At the DFT (r2SCAN) level, SrInAlTe₄ [No. 125] (lattice fixed to that of BaInAlTe₄) shows an average nearest-neighbor distance of 2.814 angstrom and an average distance from the Sr site to its 8 nearest neighbors of 3.615 angstrom.